Calculated properties

formula, space group, case, method, remark, result
Nb2PtSe6, C2/m, "neutral Se vacancy defect (Vac_Se) (site 1 of 3), pure-element reservoirs, 27-atom supercell", rMS-RPBEl, doubtful: it includes the strain energy of another functional's geometry, defect formation energy 2.4 eV
CoCu3In6, P3m1, "neutral native Co interstitial (Co_i), 30-atom supercell", DFT-PBEsol, -, density of states within about 0.4 eV of the Fermi level 0.389 states/eV per atom; spin polarisation near the Fermi level -3.45 %; net spin moment of the cell 0.265 μB; largest spin moment on one atom 0.220 μB
In2Se5, I4/m, -, MS0, -, mean electron mass 0.22 m_e
AuInTe2, I-42m, "(001) surface, 13.8 Å film", r²SCAN+SOC, -, surface energy 0.1 J/m2
Ge2Pt4Sr3, C2/m, "Ba incorporated on the Sr sublattice (Ba_Sr) (12-fold site), 1 in every 9 substituted", DFT-PBEsol, -, substitution energy 0.1 eV
tetragonal trilead tetraoxide, -, "Cd incorporated on the Pb sublattice (Cd_Pb) (6-fold site), 1 in every 12 substituted", mTASK, "doubtful: the moment doesn't fit the electron count, so bands are partly filled on this k-mesh", net spin moment of the cell 1.67 μB; largest spin moment on one atom 0.163 μB
cupric chromate, C2/c, "neutral Cu vacancy defect (Vac_Cu), 36-atom supercell", hybrid DFT (HSE06), -, density of states within about 0.4 eV of the Fermi level 0.172 states/eV per atom
B2GaLuO6, R-3, -, SevenNet-l3i5 (machine-learned potential), -, shear modulus (Hill average) 78.51 GPa; Young's modulus (Hill average) 203.1 GPa; elastic constant C11 332.7 GPa; elastic constant C12 130.6 GPa; elastic constant C13 99.18 GPa; elastic constant C33 205.6 GPa
L12 AuCu3, Pm-3m, "Hf substituting for Au, 1 in 8", PET-OMat-S (machine-learned potential), -, substitution energy 0.2 eV
La2AsSb, P4/mmm, -, PET-OMat-S (machine-learned potential), without LO-TO splitting, top optical phonon 145 cm-1
BiPO4, Cmcm, "(100) surface, 7.0 Å film", HSEsol, doubtful: it includes the strain energy of another functional's geometry, surface energy 0.4 J/m2
epsilon-indium(II) selenide, -, "Mn incorporated on the In sublattice (Mn_In) (site 1 of 2), 1 in every 16 substituted", DFT (LDA), doubtful: it includes the strain energy of another functional's geometry, substitution energy 1.3 eV
tetragonal scheelite BiVO4, I41/a, -, hybrid DFT (HSE06), -, calculated widest gap near the Fermi level 3.413 eV; calculated gap between filled and empty levels 3.413 eV
Cu2Ge3O8, C2/m, "(1 1 0) facet, 9.7 Å thin film", HLE16, not the ground state, largest spin moment on one atom 0.489 μB
Co3CuAl4, P4/mmm, -, DFT-PBEsol, without LO-TO splitting, top optical phonon 406 cm-1
Mg3MnO4, I4/mmm, "(1 0 0) facet, 10.6 Å thin film", DFT (r2SCAN), not the ground state, net moment 0.6 μB/atom
MgTi4InC2, P-6m2, "Au substituting for Mg, 1 in 4", hybrid DFT (HSE06), doubtful: it includes the strain energy of another functional's geometry, substitution energy -1.0 eV
GeSi4Sn3, P3m1, "neutral antisite Ge on the Si sublattice (Ge_Si) (site 3 of 4), 32-atom supercell", BEEF-vdW, -, density of states within about 0.4 eV of the Fermi level 0.047 states/eV per atom
Ag4CuIn, P4/mmm, -, hybrid DFT (HSE06), doubtful, density of states within about 0.4 eV of the Fermi level 0.260 states/eV per atom
Co5TaTi6, Immm, -, DFT-PBEsol, -, lattice constant a 4.202 Å; lattice constant b 6.029 Å; lattice constant c 12.60 Å
CPSc3, Cmcm, "(1 1 0) facet, 10.0 Å thin film", DFT-PBEsol, -, density of states within about 0.2 eV of the Fermi level 1.011 states/eV per atom
CaIn7Ir2, I4/mmm, "(1 0 0) facet, 6.8 Å thin film", DFT (r2SCAN), -, work function 4.1 eV
CuPt, I41/amd, "(0 0 1) facet, 9.5 Å thin film", WC, -, density of states within about 0.2 eV of the Fermi level 1.233 states/eV per atom
CdCuGaS3, Cm, -, DFT-PBEsol, -, shear modulus (Hill average) 27.75 GPa; Young's modulus (Hill average) 74.27 GPa; Poisson's ratio (Hill average) 0.338; longitudinal speed of sound in a polycrystal 4.924 km/s; transverse speed of sound in a polycrystal 2.436 km/s